Computed values

formula, case, method, remark, "transition-state destabilization relative to the clean surface, both energies referenced to the gas (positive = less stable) [eV]"
reaction Ru(Me-amd)2(CO)2* → Ru(Me-amd)(CO)2* + Me-amd* on Ru(0001) precovered with 5.0 H per nm², "1.59 nm² cell, Me-amd: N,N'-dimethylacetamidinate", RPBE//rev-vdW-DF2, the search may have missed a lower arrangement of the layer; the clean surface was searched harder than the layer, 0.64
Al(CH₃)₃* → Al(CH₃)₂* + CH₃* on Mo(321) with 7.2 CH₃/nm² preadsorbed, lateral cell area: 1.11 nm², r2SCAN+rVV10//rev-vdW-DF2, "the same calculation in rev-vdW-DF2 missed its lab check on clean surfaces' barriers; the saddle has no imaginary mode on a rigid slab; the layer rearranges into a higher form than its reference, and a lower one may exist; the search may have missed a lower arrangement of the layer; it binds differently on the clean surface; the clean surface's value is doubtful", 2.88
conversion of surface-bound CH₃CH₂I to surface-bound CH₂CH₂I and one H adatom on Ir(111) with acac preadsorbed at an areal density of 3.1 nm⁻², "1.61 nm² cell, acac: acetylacetonate", RPBE//rev-vdW-DF2, "the layer has a lower arrangement that the search missed; the barrier may be too high, as the path starts above the reactants' lowest state; the layer rearranges into a higher form than its reference, and a lower one may exist; the search may have missed a lower arrangement of the layer; it binds differently on the clean surface; the clean surface's cell may differ in width", 2.41